When Cu2O, doped with 10^19.6 cm⁻³ Mg, grown at 600 °C with anion share 0.65 is calculated with VASP (PBEsol), the acceptor level is 0.145 eV. When GeO2, doped with 10^16.7 cm⁻³ N, grown at 1200 °C with anion share 0.9 and 10^0 bar of hydrogen, annealed at 1000 °C is calculated with VASP (PBEsol) (remark: hydrogen from H2 or its compound with the anion, whichever gives it the lower chemical potential), the acceptor level is 0.883 eV.